First-principles data

At the DFT (PBEsol) level, Cd2CoPtN in P4/mmm, No. 123 shows a volume of 14.8 Å3/atom. At the SevenNet-0 (machine-learned potential) level, TiNiCu4Al2 in Pmmm, No. 47 (-1% equibiaxial strain in (010)) (remark: doubtful: it relaxed to a cell whose proportions differ from the given one's by over 8%) shows a ΔE vs. the undeformed cell of 1.342 meV/atom and a ⟨σ∥⟩ (tension positive) of -1.697 GPa. At the DFT (PBEsol) level, Mg3LuAl2N3O3 in C2/m, No. 12 shows a bulk modulus B of 184 GPa. According to HSE06+D3(BJ), C2N2O6S2 in C2/c, No. 15 (at 3 GPa) (remark: doubtful) has a hole effective mass mh* harmonically averaged over directions of 6.370 m_0. At the WC level, KIBr2 in P6_3/mmc, No. 194 shows an electron effective mass of 0.84 m_0. At the PBEsol+SOC level, CaFe2Si2 in I4/mmm, No. 139 (-3% strain applied along the [001] axis) shows a N(E) within ~0.2 eV of EF of 0.878 states/eV per atom and a largest atomic spin magnetic moment of 0.003 μ_B. According to DFT (PBEsol), TaNiSi in Pnma, No. 62 has a N(E) within ~0.4 eV of EF of 0.560 states/eV per atom. According to DFT (r2SCAN), Sc2Ru4GaSn in P4/mmm has a volume of 15.6 Å3/atom. According to r2SCAN+D3(BJ), Al6Te7Se in Pm, No. 6 (at 1.5 GPa) has a volume of 25.2 Å3/atom. At the DFT-LDA level, CdMgS2 in I-42d shows a calculated smallest direct gap of 1.902 eV. At the hybrid DFT (HSE06) level, cesium copper tribromide (CsCuBr3) in I4/mmm, No. 139 shows a calculated smallest direct gap of 0.738 eV. According to hybrid DFT (HSE06), Mg2Mn2S3Se in R3m, No. 160 (remark: not the ground state) has a theoretical density of 2.945 g/cm3, an average distance from each atom to its closest neighbor of 2.457 Å, a unit-cell parameter a of 4.054 Å, a unit-cell parameter c of 39.66 Å and an average distance from the Mn site to its 4 nearest neighbors of 2.487 Å. According to DFT (r2SCAN), Na2TlInBr4 in Imma has an electron effective mass of 0.50 m_0. According to DFT (r2SCAN), Cs4Ca2Cl4IBr3 in Amm2 (-1% uniaxial strain along [010]) (remark: doubtful) has a hole effective mass mh* harmonically averaged over directions of 2.079 m_0. At the DFT (r2SCAN) level, Hf4NbC4 in I4/m, No. 87 (-3% (001) biaxial strain, out-of-plane dimension fixed) shows a N(E) within ~0.2 eV of EF of 0.433 states/eV per atom, a ΔE vs. the undeformed cell of 42.95 meV/atom and a ⟨σ∥⟩ (tension positive) of -18.16 GPa. At the DFT (r2SCAN) level, La3CuZrS7 in P6_3, No. 173 shows a hole effective mass mh* harmonically averaged over directions of 1.591 m_0, a shear modulus (VRH average) of 16.63 GPa, a Young's modulus (Voigt–Reuss–Hill average) of 45.42 GPa, a second-order elastic constant C11 of 83.61 GPa and a second-order elastic constant C12 of 38.44 GPa. According to r2SCAN-L, C10H5Cl2NO2 in P-1, No. 2 (at 1 GPa) (remark: doubtful) has an electron effective mass of 6.23 m_0. According to DFT (PBEsol), In3Te in Imm2, No. 44 has a volume of 28.0 Å3/atom. According to hybrid DFT (HSE06), SrSiF6 in R-3 (on the lattice of SrGeF6) (remark: doubtful) has a calculated Eg of 9.20 eV. At the DFT-LDA level, MgNi2Ga in P4_2/mmc, No. 131 (remark: doubtful: it includes the strain energy of another functional's geometry) shows a relative energy E_rel (reference: Fm-3m ordering) of 9.028 meV/atom. According to LDA (VWN), Ag2SnSTe2 in P3m1 has a N(E) within ~0.2 eV of EF of 0.626 states/eV per atom. At the HSE06+BSE level, Zn3P2O8 in Cmce, No. 64 shows a refractive index at 589 nm including excitonic effects of 1.792. According to mBJ, silicon dioxide (SiO2) in Ama2, No. 40 (remark: doubtful) has a hole effective mass mh* harmonically averaged over directions of 4.410 m_0. According to DD-r2SCANH, Fr3KBr4 in Cmmm (-1.5% uniaxial strain along [010]) has a calculated Eg of 6.66 eV.